Calculated properties

GGA-PBE gives a neutral native Cs interstitial in BiCs (P21/c) (periodic cell with 32 atoms) a maximum atomic displacement in the host lattice of 1.363 angstrom.
GGA-PBE gives a neutral F interstitial in ceria (CeO2) (Fm-3m) (24-atom cell) a maximum atomic displacement in the host lattice of 0.108 angstrom.
GGA-PBEsol gives a neutral C vacancy (site 1 of 5) in C5Si (P3m1) (in-plane biaxial strain of +0.75%, (0001) orientation (pseudocubic {111}), 54-atom simulation cell) a maximum atomic displacement in the host lattice of 0.182 angstrom.
PBE+D3(BJ) gives neutral Li at an interstitial site in Mo2WTaSe8 (P3m1) (periodic cell with 36 atoms) a maximum atomic displacement in the host lattice of 0.167 angstrom.
r²SCAN predicts that a neutral Ag vacancy in Cu3AgO2 (R-3m) (periodic cell with 24 atoms) has a maximum atomic displacement in the host lattice of 0.209 angstrom.
GGA-PBE gives a neutral native Si interstitial in fluorite-type CoSi2 (Fm-3m) (periodic cell with 24 atoms) a maximum atomic displacement in the host lattice of 1.913 angstrom.
GGA-PBE predicts that a neutral native Ga interstitial in ordered In0.75Ga0.25N (P3m1) (periodic cell with 32 atoms) has a maximum atomic displacement in the host lattice of 0.191 angstrom.
GGA-PBEsol gives neutral H at an interstitial site in Zr2As3Se (P4mm) (periodic cell with 24 atoms) a maximum atomic displacement in the host lattice of 0.084 angstrom.